According to DFT-PBE, a (0001) film of Mg3Au (about 8 Å thick, with Mn for the outermost Mg) has a density of states N(E) averaged over approximately E<sub>F</sub> ± 0.2 eV of 0.499 states/eV per atom, a spin polarization near the Fermi level of -2.59 % and a max. atomic spin moment m<sub>s</sub> of 3.955 μB.
According to DFT-PBEsol, a (110) slab of MnAuZn<sub>2</sub> in #123 (film thickness 3.9 Å) has a density of states N(E) averaged over approximately E<sub>F</sub> ± 0.2 eV of 0.656 states/eV per atom, a spin polarization near the Fermi level of -51.15 % and a max. atomic spin moment m<sub>s</sub> of 3.534 μB.